Calculated properties

| Compound | Space group | Case | Theory | Remark | Result |
|---|---|---|---|---|---|
| BiSbTe₃ | P2/m | Ta_{Bi} center, ordered alloy | r²SCAN+rVV10 with HSE06 band edges | an unsure finite-size correction; a charge may not be stable; such peaks were too low in GaN; this method missed its lab check on levels | emission peak energy for radiative hole capture in charge state +1 0.34 eV |
| Si vacancy on the Ca-terminated (010) surface of CrB-type CaSi | - | without reconstruction, thermodynamically most stable termination | RPBE | not checked against measurements; uses lower magnetic states in which it wasn't relaxed | E_f,eff (300 °C, stoichiometric bulk reference) 1.02 eV |
| h-BN | P6₃/mmc | V_{N} center, experimental lattice constants, q = +1 | DFT-r2SCAN | such values missed their lab check | initial-state chemical shift of the N 1s binding energy with respect to the defect-free host, averaged over 3 atoms located 2.4 Å from the center of the defect 1.41 eV; initial-state chemical shift of the N 1s binding energy with respect to the defect-free host, averaged over 3 atoms located 2.5 Å from the center of the defect 1.40 eV; initial-state chemical shift of the N 1s binding energy with respect to the defect-free host, averaged over 2 atoms located 3.6 Å from the center of the defect 0.56 eV |
| clean GaAs (110) facet | - | reaction Mg(C5H5)2(g) → MgC5H5* + C5H5* (dissociative adsorption; MgC5H5 goes to the Ga atom and C5H5 to the As atom) at two top atoms that surface each other across a trough (bare Ga and bare As), A = 1.35 nm² per surface cell | transition-state theory on r²SCAN+rVV10 | this method missed its lab check on barriers; a lower path may exist | log10[k(400 °C)/s⁻¹], starting from an intermediate -4.6; log10[k(550 °C)/s⁻¹], starting from an intermediate -1.3; log10[k(700 °C)/s⁻¹], starting from an intermediate 1.0 |
| the aqueous reaction H4F2O3Si3 (SMILES F[Si]1(F)O[SiH2]O[SiH2]O1) + H3PO4 → SiF2(OP(O)(OH)2)(OSiH2OSiH2OH) | - | undissociated molecules at 1 mol/L in pure water, no explicit solvent | PBE0-D3(BJ)/SMD//B3LYP-D4 | checked against only a few measurements | free-energy change ΔG from reactants to products at 25 °C 8.0 kJ/mol |
| amorphous In-Zn oxide (In:Zn = 2:1) | - | In atom (bonded to 7 O; to 6 O without the defect; 2.74 Å from the defect) at interstitial H (charge -1; as a hydroxyl; nearest metals In at 2.5 Å, Zn at 2.6 Å, In at 2.7 Å, In at 2.9 Å and In at 2.9 Å) | LAK on r²SCAN geometries | such values missed their lab check, which had only other elements; a learned potential made the glass; it may ionize in a larger cell; metals trap two of the electrons, and in HSE06 such forms are almost never as stable as charge +1; includes a lasting rearrangement of the glass; the sign means little, as η is near 1 | ¹¹⁵In quadrupolar coupling constant C_Q -115 MHz |
| SiHCl₂Br⁻(g) → SiHCl₂(g) + Br⁻(g) | - | - | ωB97M-V//ωB97X-D3(BJ) | not checked against measurements | E_diss at 0 K 1.37 eV |
| reaction RhCp(CO)2(g) + 2 Al(CH3)3(g) → RhAl(s) + AlCp(g) + 2/3 CH2CHCCH(g) + 2 CO(g) + H2(g) + 10/3 CH4(g) | - | - | optB88-vdW//rev-vdW-DF2 | this method missed its lab check, putting depositions too far uphill | E_elec(products) − E_elec(reactants) 0.62 eV; reaction free energy at 200 °C with each gas at 1 bar -2.23 eV; reaction free energy at 300 °C with each gas at 1 bar -2.76 eV; reaction free energy at 400 °C with each gas at 1 bar -3.28 eV |
| reaction CHNH2* → CNH2* + H* on Si-terminated ZrSi2(021) (axes c < a < b) | - | - | r²SCAN+rVV10//rev-vdW-DF2 | the same calculation in rev-vdW-DF2 missed its lab check | reaction barrier measured from the adsorbed reactant 1.11 eV |
| amorphous phosphosilicate with a 1:8 phosphorus-to-silicon atom ratio (represented by Si₃₂P₄O₇₄) | - | one Ne atom, at rest in the lowest-energy site of one cell, centered 2.95 Å from the nearest atom of the pristine glass, shortest contact Ne–O 2.96 Å | r²SCAN+rVV10 | the glass is a bond-switching model | net Bader charge of the neon atom -0.02 e; maximum atomic displacement of the glass 0.01 Å; deformation energy of the glass 0.00 eV |
| zinc-blende SiGe | - | V_{Ge} center, an ordered alloy, charge -1, spin 1/2, about Cs symmetry, nucleus: Ge with 4 Si at 2.40 to 2.47 Å, 5.62 Å from the atom with the most spin | DFT-HSE06 | a lower, rearranged state exists; the state is in doubt; the ground state is unsure | net unpaired spin inside the atomic Voronoi polyhedron 0.058 electrons; PAW-sphere s spin population of the atom 0.007 electrons; integrated p spin density inside the atomic PAW sphere 0.026 electrons; d-projected spin magnetization within the atom's PAW sphere 0.002 electrons |
| reaction Si3H8* + Cl* → SiH3SiH2SiH2* + HCl* on Ni/Si-terminated NiSi(010) (axes b < a < c) | - | - | harmonic transition-state theory on optB88-vdW//rev-vdW-DF2 | the same calculation in rev-vdW-DF2 missed its lab check on barriers; a lower minimum than the products' lies just after the saddle | base-10 logarithm of the per-site reverse rate constant in s⁻¹ at 300 °C and unit coverages 9.9 |
| interstitial H near the interface of Al2O3 on As-terminated In0.5Ga0.5As(001) | - | 9.2 Å into the In0.5Ga0.5As from interface 1, the upper As-terminated (001) face of In0.5Ga0.5As against Al2O3, bonded to 1 As + 1 In at charge +1, bonded to 1 Ga at charge -1 | DFT-HSE06 | one site in one model; one charge is only metastable; its depth differs with its charge; this method missed its lab check; includes rebonding | ΔQ (+1/-1) 12.1 amu^½ Å |
| alpha-quartz SiO2 | P3221 | C on O's site next to Sn on Si's site, charge -1, spin 1/2, about C1 symmetry | DD-PBE0 on HSE06 geometries | - | sum of C atomic spin populations 0.84 electrons; sum of O atomic spin populations 0.10 electrons; sum of Si atomic spin populations 0.04 electrons; sum of Sn atomic spin populations 0.02 electrons |
| initially bare Mo(100), after adsorbing 10.1 Cl per nm² | - | reaction Cl(g) → Cl(surface), 0.79 nm² cell | rev-vdW-DF2//r²SCAN+rVV10 | r2SCAN+rVV10 missed its lab check; r2SCAN+rVV10's magnetism here may be an artefact | integral reaction energy at this coverage, averaged from zero coverage -4.24 eV |
| single Co atom on freestanding 1T-PtS₂ monolayer with one S vacancy in the top S layer | - | - | r²SCAN+rVV10 | this method missed its lab check | depth of the deepest binding site below the free-atom energy (positive if bound) 4.18 eV; E_TS − E_free atom for penetration through the sheet -2.14 eV; energy at the most stable site relative to bulk Co 0.71 eV; energy change on moving one Co atom from the bulk to the transition state for crossing the sheet 2.76 eV; lowest-energy-site energy with respect to an adatom on the pristine monolayer -1.78 eV; energy change from an adatom on the pristine sheet to the transition state for crossing the sheet 0.27 eV |
| gas-phase reaction [Pb(NEtMe)2]2 → 2 Pb(NEtMe)2 | - | - | ωB97M-V//PBE0-D3(BJ) | not checked against measurements | enthalpy change of dissociation at 298 K 143.4 kJ/mol; reaction Gibbs free energy at 298 K and 1 bar 81 kJ/mol; reaction Gibbs free energy at 500 K and 1 bar 38 kJ/mol; reaction Gibbs free energy at 700 K and 1 bar -4 kJ/mol |
| polar orthorhombic (Pca21) Hf0.5Zr0.5O2 with La on 6.25% of the cation sites, Ge on 3.12% of the cation sites and compensating vacancies on 1.56% of the O sites | - | stress-free, one quasi-random Zr15Hf14La2GeO63 cell | DFT-r2SCAN | not checked against measurements | VRH bulk modulus 193 GPa; Hill-averaged shear modulus 92 GPa |
| amorphous InGaZnO_x (In/Ga/Zn molar ratio 1/1/2) | - | O atom (neighbours Zn at 1.98 Å (which has 3 O), In at 2.08 Å (6 O), In at 2.16 Å (6 O); 3.37 Å from the defect) at an O vacancy (charge 0; the missing O was bonded to 1 In and 2 Zn; nearest metals In at 1.8 Å, Zn at 1.8 Å, Zn at 2.2 Å, Zn at 2.8 Å and In at 3.4 Å), broadened by 1 eV, energy scale aligned to the experimental peak of ZnO | r²SCAN with half a core hole | such values missed their lab check; a learned potential made the glass | E_onset (O K-edge, σ = 0.25 Mb) 530.56 eV; intensity-weighted mean energy of the O K-edge absorption (528–548 eV) 538.20 eV; position of the 1st of 4 absorption peaks at the O K edge 532.9 eV; hν at the 2nd of 4 O K-edge absorption maxima 537.0 eV; E_peak (O K-edge absorption, peak 3 of 4) 539.5 eV; O K-edge XANES peak energy (peak 4 of 4) 543.8 eV |
| gas-phase addition reaction of MoO₂I₂ with H₂O giving MoO(OH)₂I₂ | - | - | transition-state theory with Eckart tunneling on CCSD(T)//ωB97X-D3(BJ) | not checked against measurements; may be far slower at low pressure; its basis overbinds saddles with such heavy atoms, so the barrier is probably too low | log10 of the bimolecular rate constant in cm³/(molecule·s) at 100 °C (high-pressure limit) -25.4; log10 of the bimolecular rate constant in cm³/(molecule·s) at 200 °C (high-pressure limit) -23.1; log10 of the bimolecular rate constant in cm³/(molecule·s) at 300 °C (high-pressure limit) -21.4; log10 of the bimolecular rate constant in cm³/(molecule·s) at 400 °C (high-pressure limit) -20.3 |
| NH2 adsorbed on Ru(0001) precovered with 2.0 tmm per nm² | - | 1.02 nm² cell, tmm: trimethylenemethane | r²SCAN+rVV10//rev-vdW-DF2 | the same calculation in rev-vdW-DF2 missed its lab check on clean surfaces | formation energy relative to NH₃(g) and H₂(g) -0.69 eV; ΔΔE_ads vs. clean surface (positive = weaker binding) 0.12 eV |
| TiCl₄(s) | - | molecular solid, P21/c, 4 f.u. per primitive cell | r²SCAN+rVV10//rev-vdW-DF2 | the same calculation in rev-vdW-DF2 missed its lab check on differences between like compounds; melting and decomposition are ignored | common logarithm of the equilibrium vapor pressure in Pa at -100 °C -1.8; common logarithm of the equilibrium vapor pressure in Pa at -50 °C 1.6; common logarithm of the equilibrium vapor pressure in Pa at 0 °C 3.7; common logarithm of the equilibrium vapor pressure in Pa at 25 °C 4.5; solid–vapour equilibrium temperature at 1 Torr 233 K |
| a-SiCN:H (39 at.% H, Si₃₆N₂₂C₂₈H₅₄) | - | reaction Si-N + NH3 → Si-NH2 + H-N of one molecule with one Si-N bond, one typical 1.77 Å Si–N bond, bonded neighbours: 1 N and 3 C for the target Si, 3 Si for the outgoing N, whose back-bonds lie at 113° and 119° to the bond | r²SCAN+rVV10 | barely checked against measurements; the glass is a bond-switching model; probably about 0.2 eV too low, to judge by coupled cluster on molecules | transition-state energy relative to the gas-phase molecule and pristine glass 1.84 eV; activation energy relative to the molecule's lowest-energy state next to the bond 2.27 eV |
| (Mg, Si)-codoped AlN in the rocksalt structure (4.17% and 4.17% of cation sites, respectively) | - | fully relaxed, single Al₄₄Mg₂Si₂N₄₈ SQS | DFT-r2SCAN | not checked against measurements | unit-cell parameter a 4.043 Å |